Task: estimate the r2SCAN meta-GGA result for monoclinic Bi(SO$_{3}$)F (P2$_{1}$/m) (remark: has imaginary modes; without LO-TO splitting).
Answer: ω$_{max}$(Γ) 965 cm⁻¹